DFT results

At the r²SCAN+rVV10 level, the reaction N-GaCl2* + NH3 → N-GaCl(NH2)* + HCl (co-reactant's ligand exchange; following N-H* + GaCl3 → N-GaCl2* + HCl; the grafted Ga is bonded to one N and one NH2 of the surface) on (10-10)-oriented GaN functionalized with a single NH2 at every surface Ga site and a single H at every surface N site (0.99 nm² cell) shows a final-state Ga–N bond length (new bond) of 1.89 Å.